compound  system  theory  remark  ground-state Bader charge of Ge [e]  Bader charge on Ge in the core-hole state, including the charge of the hole [e]
clean (100) surface of germanium with p(2×2) ordering of buckled dimers  surface Ge atom (bonded to 3 Ge, and to O of the adsorbate; 0.5 Å below the adsorbate-free surface's top heavy atom) beside the adsorbed product of the step MoO2Cl2 → MoO2Cl* + Cl*, 0.78 nm⁻² coverage  r²SCAN on r²SCAN+rVV10 geometries  the product may have lower forms  0.48  0.30